otherwise unpassivated Si(001)-(2×1), reaction PH2* → PH* + H* (decomposition of an adsorbed fragment; the group's H moves to a surface Si atom that is three or more bonds from its site, and its P atom bonds to a surface Si atom that is bonded to its site) at neighbouring atoms of two dimers in one row (Si-PH2 and Si-H), 2.36 nm² surface cell | transition-state theory on HSE06-D3(BJ)//r2SCAN+rVV10 (remark: r2SCAN+rVV10 missed its lab check on barriers; a state with two lone dangling bonds may have a lower, spin-polarized form; the reference surface isn't in its lowest form) | log10(k/s⁻¹) at 400 °C: 6.5 | log10(k/s⁻¹) at 600 °C: 7.8 | log10(k/s⁻¹) at 800 °C: 8.6 | log10(k/s⁻¹) at 1000 °C: 9.1
H-covered Si(001)-2×1, reaction GeH3SiH3(g) + H* → SiH3* + GeH4(g) (exchange with a surface group; the two bonds swap partners) at a surface Ge atom next to Ge, 2.36 nm² cell | transition-state theory on HSE06-D3(BJ)//r2SCAN+rVV10 with a ωB97M-V cluster correction (remark: not checked against measurements) | base-10 log of the elementary-step rate constant, in s⁻¹, from the adsorbed initial state at 800 °C: 1.2 | base-10 log of the elementary-step rate constant, in s⁻¹, from the adsorbed initial state at 1000 °C: 3.1
α-cristobalite SiO2(101) with 4.9 × 10¹⁴ NH2 groups per cm², reaction N-H* + Hf(NEtMe)4 → N-Hf(NEtMe)3* + HNEtMe (first ligand exchange), 1.63 nm² surface cell | transition-state theory on r2SCAN+rVV10 (remark: this method missed its lab check on barriers; the surface is metastable, as it has a lower form) | log10[k(100 °C)/s⁻¹], starting from the adsorbed state: 5.8 | log10[k(200 °C)/s⁻¹], starting from the adsorbed state: 7.2 | log10[k(300 °C)/s⁻¹], starting from the adsorbed state: 8.1 | log10[k(400 °C)/s⁻¹], starting from the adsorbed state: 8.7